DFT results

We ran rev-vdW-DF2 on an ordered monolayer of the alcohol C10H5F17O (R-OH → RO* + ½ H2, R = 1H,1H,2H,2H-perfluorodecyl) on bare Al(111) surface (2.9 molecules per nm², 1 per cell) (remark: this kind of calculation missed its lab check; such tilts were far too large) and found that its chain tilt with respect to the substrate normal is 47 degrees. When an ordered monolayer of the amine C10H6F17N (R-NH2 → RNH2*, R = 1H,1H,2H,2H-perfluorodecyl) on bare Au(111) (3.43 molecules per nm², 1 per cell) is calculated with rev-vdW-DF2 (remark: this kind of calculation missed its lab check; such tilts were far too large; without the herringbone reconstruction), the chain tilt with respect to the substrate normal is 37 degrees.